DFT results

cubic CoO (space group Fm$\bar{3}$m, no. 225), transition: Néel by r2SCAN+U fit to orders, Monte Carlo -> T_N (fit to magnetic configurations) 283 K [experiment: Néel temperature 291 K (cubic)]
PtCuO$_{2}$ (space group Pmna, no. 53), transition: Néel by r2SCAN+U fit to orders, Monte Carlo -> T_N (fit to magnetic configurations) 62 K